Calculated properties

When lanthanum oxytelluride (No. 139) is calculated with LAK, the theoretical difference between the direct and fundamental band gaps (LAK) is 0.15 eV. When Cr2SeS2 (No. 15) is calculated with LAK, the theoretical difference between the direct and fundamental band gaps (LAK) is 0.13 eV. When InSn2I5 (No. 140) is calculated with LAK, the theoretical difference between the direct and fundamental band gaps (LAK) is 0.16 eV. When scandium oxysulphide (No. 164) is calculated with LAK, the theoretical difference between the direct and fundamental band gaps (LAK) is 0.92 eV.